| crystal | symmetry | functional | remark | result |
|---|---|---|---|---|
| Mg3Sc4Ru | P4/mmm | SevenNet-0 (machine-learned potential) | doubtful: it relaxed to a cell whose proportions differ from the given one's by over 8% | shear modulus (Hill average) 17.13 GPa; Young's modulus (Hill average) 47.21 GPa; elastic constant C11 99.83 GPa; elastic constant C12 55.24 GPa; elastic constant C13 58.20 GPa; elastic constant C33 62.57 GPa |
| InNiSc2 | P4/mmm | MACE-MPA-0 (machine-learned potential) | - | shear modulus (Hill average) 39.78 GPa; Young's modulus (Hill average) 102.3 GPa; elastic constant C11 130.0 GPa; elastic constant C12 44.15 GPa; elastic constant C13 65.36 GPa; elastic constant C33 108.5 GPa |
| AgCs3Br4 | Pm-3m | DFT (LDA) | - | shear modulus (Hill average) 6.97 GPa; Young's modulus (Hill average) 18.77 GPa; highest zone-centre vibration of the computed cell 122.3 cm⁻¹; Poisson's ratio (Hill average) 0.347; longitudinal speed of sound in a polycrystal 2.584 km/s; transverse speed of sound in a polycrystal 1.251 km/s |
| ZnCd2SeTe2 | I-4m2 | PET-MAD-S 1.6 (machine-learned potential) | - | shear modulus (Hill average) 18.43 GPa; Young's modulus (Hill average) 48.48 GPa; elastic constant C11 71.49 GPa; elastic constant C12 21.93 GPa; elastic constant C13 36.42 GPa; elastic constant C33 60.86 GPa |
| In4CaSrO8 | F-43m | MACE-MPA-0 (machine-learned potential) | - | shear modulus (Hill average) 33.98 GPa; Young's modulus (Hill average) 92.58 GPa; elastic constant C11 135.5 GPa; elastic constant C12 100.1 GPa; elastic constant C44 52.52 GPa; Poisson's ratio (Hill average) 0.362 |
| CdZnLa | P63/mmc | PET-OMat-S (machine-learned potential) | - | shear modulus (Hill average) 18.94 GPa; Young's modulus (Hill average) 50.05 GPa; highest zone-centre vibration of the computed cell 149.9 cm⁻¹; Poisson's ratio (Hill average) 0.322; longitudinal speed of sound in a polycrystal 3.236 km/s; transverse speed of sound in a polycrystal 1.660 km/s |
| RuZrTe | F-43m | PET-OMat-S (machine-learned potential) | - | shear modulus (Hill average) 68.41 GPa; Young's modulus (Hill average) 172.2 GPa; elastic constant C11 211.1 GPa; elastic constant C12 72.48 GPa; elastic constant C44 67.82 GPa; Poisson's ratio (Hill average) 0.258 |
| BiNa3S4 | I-42m | DFT-PBEsol | - | shear modulus (Hill average) 4.65 GPa; Young's modulus (Hill average) 13.02 GPa; elastic constant C11 28.34 GPa; elastic constant C12 20.33 GPa; elastic constant C13 20.52 GPa |
| IrPtMo6 | Pm-3 | PET-OMAD-S (machine-learned potential) | - | shear modulus (Hill average) 96.39 GPa; Young's modulus (Hill average) 258.8 GPa; elastic constant C11 475.6 GPa; elastic constant C12 172.9 GPa; elastic constant C44 70.68 GPa; Poisson's ratio (Hill average) 0.343 |
| In2NaKI2Br2 | P2/m | PET-OMAD-S (machine-learned potential) | - | shear modulus (Hill average) 6.96 GPa; Young's modulus (Hill average) 18.34 GPa; highest zone-centre vibration of the computed cell 146.2 cm⁻¹; Poisson's ratio (Hill average) 0.317; longitudinal speed of sound in a polycrystal 2.527 km/s; transverse speed of sound in a polycrystal 1.309 km/s |
| Sc2YLi3S3Te3 | P31m | PET-MAD-S 1.6 (machine-learned potential) | - | shear modulus (Hill average) 19.43 GPa; Young's modulus (Hill average) 50.64 GPa; highest zone-centre vibration of the computed cell 392.9 cm⁻¹; energy of mixing from LiYSTe and LiScSTe in the P3m1 structure 2.360 meV/atom; Poisson's ratio (Hill average) 0.303; longitudinal speed of sound in a polycrystal 4.257 km/s |
| LuFClI | R3m | rVV10 | - | shear modulus (Hill average) 15.71 GPa; Young's modulus (Hill average) 41.03 GPa; elastic constant C11 100.2 GPa; elastic constant C12 51.50 GPa; elastic constant C13 11.23 GPa |
| Ga2GeS | I-42d | PET-MAD-S 1.6 (machine-learned potential) | - | shear modulus (Hill average) 31.08 GPa; Young's modulus (Hill average) 79.90 GPa; elastic constant C11 86.71 GPa; elastic constant C12 52.23 GPa; elastic constant C13 45.73 GPa; elastic constant C33 97.33 GPa |
| BiSbS2Te | P2/m | rVV10 | - | shear modulus (Hill average) 20.19 GPa; Young's modulus (Hill average) 51.20 GPa; highest zone-centre vibration of the computed cell 232.5 cm⁻¹; Poisson's ratio (Hill average) 0.268 |
| In4P2AsSb | I-4 | DFT-PBEsol | - | shear modulus (Hill average) 27.18 GPa; Young's modulus (Hill average) 70.26 GPa; elastic constant C11 80.56 GPa; elastic constant C12 44.32 GPa; elastic constant C13 44.76 GPa; elastic constant C33 79.33 GPa |
| Ti2SrKO6 | P4/mmm | SevenNet-0 (machine-learned potential) | - | shear modulus (Hill average) 77.18 GPa; Young's modulus (Hill average) 199.6 GPa; elastic constant C11 261.3 GPa; elastic constant C12 117.2 GPa; elastic constant C13 101.1 GPa; elastic constant C33 283.0 GPa |
| Ni2AgAl3 | P4/mmm | PET-OMat-S (machine-learned potential) | - | shear modulus (Hill average) 52.32 GPa; Young's modulus (Hill average) 138.5 GPa; elastic constant C11 184.1 GPa; elastic constant C12 106.9 GPa; elastic constant C13 111.2 GPa; elastic constant C33 154.2 GPa |
| LaZnGe2Si | I4mm | MACE-MPA-0 (machine-learned potential) | - | shear modulus (Hill average) 13.02 GPa; Young's modulus (Hill average) 36.72 GPa; elastic constant C11 86.01 GPa; elastic constant C12 68.88 GPa; elastic constant C13 50.52 GPa; elastic constant C33 98.08 GPa |
| Au2Cs6IBr3 | C2 | DFT-PBEsol | - | shear modulus (Hill average) 5.07 GPa; Young's modulus (Hill average) 13.18 GPa; highest zone-centre vibration of the computed cell 85.83 cm⁻¹; energy of mixing from Cs3AuI2 and Cs3AuBr2 in the Immm structure 2.263 meV/atom; Poisson's ratio (Hill average) 0.300; longitudinal speed of sound in a polycrystal 1.981 km/s |
| ZnAg3V2 | P4/mmm | PET-OMAD-S (machine-learned potential) | not the ground state | shear modulus (Hill average) 34.98 GPa; Young's modulus (Hill average) 96.97 GPa; elastic constant C11 237.5 GPa; elastic constant C12 93.22 GPa; elastic constant C13 112.9 GPa; elastic constant C33 173.3 GPa |
| distrontium germanide | Fm-3m | DFT-PBEsol | - | shear modulus (Hill average) 17.59 GPa; Young's modulus (Hill average) 44.04 GPa; elastic constant C11 65.17 GPa; elastic constant C12 11.82 GPa; elastic constant C44 13.23 GPa; highest zone-centre vibration of the computed cell 149.0 cm⁻¹ |
| MgVPd2 | P4/mmm | PET-OMAD-S (machine-learned potential) | - | shear modulus (Hill average) 66.98 GPa; Young's modulus (Hill average) 173.4 GPa; elastic constant C11 230.8 GPa; elastic constant C12 76.07 GPa; elastic constant C13 115.0 GPa; elastic constant C33 192.0 GPa |
| BaSeBr | Immm | DFT-PBEsol | - | shear modulus (Hill average) 5.90 GPa; Young's modulus (Hill average) 16.37 GPa; Poisson's ratio (Hill average) 0.389; longitudinal speed of sound in a polycrystal 2.633 km/s; transverse speed of sound in a polycrystal 1.124 km/s |
| Nb3Mo2N5 | P-6m2 | PET-OMat-S (machine-learned potential) | - | shear modulus (Hill average) 175.9 GPa; Young's modulus (Hill average) 446.7 GPa; elastic constant C11 553.0 GPa; elastic constant C12 189.7 GPa; elastic constant C13 189.2 GPa; elastic constant C33 681.6 GPa |
| SnZnCuAgTe4 | I-4 | DFT (LDA) | - | shear modulus (Hill average) 19.70 GPa; Young's modulus (Hill average) 52.68 GPa; elastic constant C11 70.14 GPa; elastic constant C12 45.15 GPa; elastic constant C13 45.72 GPa; elastic constant C33 70.89 GPa |
| Cu3RbSSe | P3m1 | PET-OMAD-S (machine-learned potential) | - | shear modulus (Hill average) 10.10 GPa; Young's modulus (Hill average) 25.34 GPa; elastic constant C11 42.32 GPa; elastic constant C12 14.07 GPa; elastic constant C13 11.98 GPa; elastic constant C33 15.56 GPa |
| AuCu6Si | P-6m2 | PET-MAD-S 1.6 (machine-learned potential) | - | shear modulus (Hill average) 52.65 GPa; Young's modulus (Hill average) 141.2 GPa; elastic constant C11 222.9 GPa; elastic constant C12 119.6 GPa; elastic constant C13 100.7 GPa; elastic constant C33 244.1 GPa |
| Ta2NbAsP2 | Cc | PET-MAD-S 1.6 (machine-learned potential) | - | shear modulus (Hill average) 102.2 GPa; Young's modulus (Hill average) 255.1 GPa; highest zone-centre vibration of the computed cell 383.2 cm⁻¹; energy of mixing from Nb3AsP2 and Ta3AsP2 in the Fdd2 structure 0.889 meV/atom; Poisson's ratio (Hill average) 0.248; longitudinal speed of sound in a polycrystal 5.516 km/s |
| SnY2N | R-3m | SevenNet-l3i5 (machine-learned potential) | - | shear modulus (Hill average) 42.67 GPa; Young's modulus (Hill average) 112.6 GPa; elastic constant C11 145.1 GPa; elastic constant C12 68.36 GPa; elastic constant C13 82.58 GPa; elastic constant C33 193.2 GPa |
| AlGa3In2P6 | P3m1 | GFN1-xTB (tight binding) | - | shear modulus (Hill average) 32.42 GPa; Young's modulus (Hill average) 84.41 GPa; elastic constant C11 115.4 GPa; elastic constant C12 52.81 GPa; elastic constant C13 38.55 GPa; elastic constant C33 149.0 GPa |
| KNa3Te2 | P-4m2 | AM05 | - | shear modulus (Hill average) 9.16 GPa; Young's modulus (Hill average) 23.71 GPa; elastic constant C11 32.01 GPa; elastic constant C12 13.00 GPa; elastic constant C13 12.33 GPa |
| AlCuPt2 | P4/mmm | PET-OMAD-S (machine-learned potential) | - | shear modulus (Hill average) 84.87 GPa; Young's modulus (Hill average) 222.9 GPa; elastic constant C11 306.1 GPa; elastic constant C12 141.4 GPa; elastic constant C13 159.4 GPa; elastic constant C33 259.0 GPa |